Task: estimate the r2SCAN result for RbK3Zn2As2H2 (space group Pm) (-3.6% [001] uniaxial strain).
Answer: lowest zone-centre optic mode frequency (negative when imaginary) 49.39 cm-1, average ε_∞ 5.231 and static refractive index n(0) averaged over directions 2.287

Task: estimate the r2SCAN result for CoNi2Mn (space group R-3m).
Answer: calculated bandgap energy 0.0 eV

Q: What does PBEsol give for YbNi4Zn (space group F-43m)?
A: The calculated density is 10.12 g cm⁻³ and the avg. NN distance r_NN is 2.520 Å.

Task: estimate the LDA result for D022 TaNi3.
Answer: electronic DOS in a window of about ±0.2 eV centered on the Fermi energy 0.356 states/eV per atom and ⟨v_F⟩ 4.573 10⁵ m/s

Task: estimate the LDA result for InPOTeSe2 (space group P1).
Answer: average ε_∞ 7.176 and static refractive index n(0) averaged over directions 2.679

Q: What does PBEsol give for Cu2AuIn (space group P4/mmm)?
A: The electronic DOS in a window of about ±0.2 eV centered on the Fermi energy is 0.269 states/eV per atom, the ⟨v_F⟩ is 11.00 10⁵ m/s, the modulus of rigidity (Hill average) is 36.17 GPa, the Hill-averaged Young's modulus is 99.82 GPa, the C11 is 190.0 GPa and the C12 is 98.98 GPa.

Q: What does PET-OMat-S (machine-learned potential) give for Ru2AlSi (space group Fm-3m) (-0.5% [110] uniaxial strain)?
A: The strain energy E_s is 0.281 meV atom⁻¹ and the axial stress under uniaxial loading (tensile positive) is -1.390 GPa.

Task: estimate the r2SCAN+SOC result for La6Sb3Se2S (space group C2/m) (+3% uniaxial strain along [010]).
Answer: electronic DOS in a window of about ±0.4 eV centered on the Fermi energy 0.473 states/eV per atom, strain energy E_s 11.78 meV atom⁻¹ and axial stress under uniaxial loading (tensile positive) 3.738 GPa

Q: What does PET-OMat-S (machine-learned potential) give for Be2Si2PBi3 (space group C2)?
A: The lowest zone-centre optic mode frequency (negative when imaginary) is 64.47 cm-1.

Q: What does PET-MAD-S 1.6+D3(BJ) (machine-learned potential) give for KClF2 (space group C2/m) (remark: doubtful: it relaxed to a cell whose proportions differ from the given one's by over 8%)?
A: The lowest zone-centre optic mode frequency (negative when imaginary) is 128.9 cm-1.

Q: What does LDA give for BaMg2SbBi (space group P3m1)?
A: The Debye characteristic temperature from elastic data is 227.4 K.

Q: What does optB88-vdW give for ZrTa3Al2C2 (space group P3m1)?
A: The volume is 15 Å^3/atom.